First-principles data

When the transition state for formation of GeH3SiCl3 and SiHCl3 from GeH4 and Si2Cl6 by homogeneous vapor-phase silylation (on the singlet surface) is calculated with ωB97X-D3(BJ), the interatomic distance R(Ge-H) of the cleaving bond is 1.82 angstrom, the MBO of the breaking Ge–H bond is 0.28, the breaking Si–Si bond length is 2.65 angstrom, the Si-Si Mayer bond order (breaking bond) is 0.55, the distance between the Ge and Si atoms of the bond being made is 2.82 angstrom and the Mayer bond order (MBO) of the Ge–Si bond being formed is 0.33.

When the gas-phase reaction GeH4 + CH3CH(CH3)OH → GeH3OCH(CH3)2 + H2 is calculated with ωB97X-D3(BJ), the reacting Ge-H bond length in reactant 1 is 1.53 angstrom, the Mayer bond order of the first reactant's reacting germanium–hydrogen bond is 0.96, the first reactant's Hirshfeld charge on germanium is 0.24 e, the length of the hydrogen–oxygen bond that reacts in the second reactant is 0.96 angstrom and the Mayer bond order in reactant 2 of the H–O bond involved in the reaction is 0.98.